First-principles data

alpha-quartz SiO2 in P3221, C on O's site next to interstitial K, net spin 0 μB at charge +3 and 1 μB at charge +2 by HSE06 (remark: it has rearranged away from the named sites; the same atoms are lower as another defect; the pair isn't bound at some charges; an unsure charge correction) -> generalized coordinate change ΔQ, charge states +3/+2 8.48 amu^½ Å, maximum ionic displacement between the +3 and +2 charge states 0.72 Å
bixbyite In2O3 in Ia-3, Au on In's site, on the In site with 6 O neighbours at a mean 2.18 Å, net spin 1 μB at charge +1 and 0 μB at charge 0, in a metastable form at charge 0 by HSE06 (remark: one charge is never the lowest (negative U)) -> generalized coordinate change ΔQ, charge states +1/0 2.89 amu^½ Å, maximum ionic displacement between the +1 and 0 charge states 0.36 Å
wurtzite GaN in P63mc, Fe on Ga's site next to a vacancy of N, net spin 5 μB at charge +3 and 4 μB at charge +2, in a metastable form at charge +2 by DD-r2SCAN -> generalized coordinate change ΔQ, charge states +3/+2 4.86 amu^½ Å, maximum ionic displacement between the +3 and +2 charge states 0.56 Å
AlN, substitutional strontium on the aluminum site, μ_tot(q = +1) = 2 μB, μ_tot(q = 0) = 1 μB by DD-r2SCAN -> generalized coordinate change ΔQ, charge states +1/0 1.95 amu^½ Å, maximum ionic displacement between the +1 and 0 charge states 0.15 Å
diamond (C), substitutional rhenium atom, μ_tot(q = 0) = 1 μB, μ_tot(q = -1) = 0 μB by HISS -> generalized coordinate change ΔQ, charge states 0/-1 0.18 amu^½ Å, maximum ionic displacement between the 0 and -1 charge states 0.01 Å
an As vacancy near the interface of HfO2 on GaAs(110), 0.9 Å into the GaAs from interface 1, the upper (110) face of GaAs against HfO2, at a site bonded to 3 Ga + 1 Hf by HSE06 (remark: one site in one model; includes a wider rearrangement of the stack; the defect moves or rebonds away from this site; not converged with the cell's size; this method missed its lab check; includes rebonding) -> offset ΔQ of the potential energy minima in the configuration coordinate diagram, -1/-3 13.8 amu^½ Å
interstitial indium near the interface between amorphous Al₂O₃ and the underlying amorphous InGaZn₄O₇, 0.7 Å from interface 2 in a-InGaZn₄O₇, bonded to 5 O for q = +3 and to 5 O for q = +1 by HSE06 (remark: one site in one model; one charge is only metastable; the glass itself may hold the carrier; includes a wider rearrangement of the stack; the defect moves or rebonds away from this site; not converged with the cell's size; this method missed its lab check; includes rebonding) -> offset ΔQ of the potential energy minima in the configuration coordinate diagram, +3/+1 10.0 amu^½ Å
ZnGaInO₄ in #10, vacancy–tin defect pair (V_Zn–Sn_Ga), cation-ordered structure, total magnetic moment 1 μB for q = 0 and 0 μB for q = -1 by DD-r2SCAN (remark: one charge is never the lowest (negative U)) -> generalized coordinate change ΔQ, charge states 0/-1 2.76 amu^½ Å, maximum ionic displacement between the 0 and -1 charge states 0.12 Å
MgO, substitutional platinum on the magnesium site, μ_tot(q = 0) = 2 μB, μ_tot(q = -1) = 1 μB by DD-r2SCAN -> generalized coordinate change ΔQ, charge states 0/-1 1.97 amu^½ Å, maximum ionic displacement between the 0 and -1 charge states 0.23 Å
beta-Ga₂O₃ in #12, substitutional phosphorus on the oxygen site, 3-fold Ga-coordinated O site, mean distance 1.91 Å, total magnetic moment 0 μB for q = +1 and 1 μB for q = 0, metastable configuration for q = +1 by HSE06 (remark: one charge is never the lowest (negative U)) -> generalized coordinate change ΔQ, charge states +1/0 5.75 amu^½ Å, maximum ionic displacement between the +1 and 0 charge states 0.89 Å
monoclinic HfO2 in P21/c, S on O's site next to a vacancy of O, on the O site with 3 Hf neighbours at a mean 2.08 Å and the O site with 3 Hf neighbours at a mean 2.08 Å, net spin 1 μB at charge -1 and 0 μB at charge -2 by HSE06 (remark: it has rearranged away from the named sites; one charge is never the lowest (negative U)) -> generalized coordinate change ΔQ, charge states -1/-2 2.99 amu^½ Å, maximum ionic displacement between the -1 and -2 charge states 0.12 Å
α-Al₂O₃ in #167, interstitial silver, spin magnetic moments of 1 and 0 μB in charge states 0 and -1, respectively, metastable in charge state 0 by DD-r2SCAN (remark: one charge is never the lowest (negative U)) -> generalized coordinate change ΔQ, charge states 0/-1 4.38 amu^½ Å, maximum ionic displacement between the 0 and -1 charge states 0.60 Å
4H-SiC, interstitial ruthenium, μ_tot(q = -1) = 1 μB, μ_tot(q = -2) = 0 μB by HSE06 -> generalized coordinate change ΔQ, charge states -1/-2 2.88 amu^½ Å, maximum ionic displacement between the -1 and -2 charge states 0.32 Å
ZnSe, substitutional germanium on the zinc site, μ_tot(q = +1) = 1 μB, μ_tot(q = 0) = 0 μB by r2SCAN -> generalized coordinate change ΔQ, charge states +1/0 2.80 amu^½ Å, maximum ionic displacement between the +1 and 0 charge states 0.13 Å
h-BN in #194, boron vacancy, μ_tot(q = -1) = 2 μB, μ_tot(q = -2) = 1 μB by HSE06 -> generalized coordinate change ΔQ, charge states -1/-2 5.57 amu^½ Å, maximum ionic displacement between the -1 and -2 charge states 1.01 Å
oxygen interstitial (O_i) in the vicinity of the SiO₂–4H-SiC(11-20) interface, 1.7 Å into the 4H-SiC from interface 2, bonded to 3 Si at charge +2, bonded to 1 C + 1 Si at charge -2 by HSE06 (remark: one site in one model; includes a wider rearrangement of the stack; this method missed its lab check; includes rebonding) -> offset ΔQ of the potential energy minima in the configuration coordinate diagram, 0/-2 7.5 amu^½ Å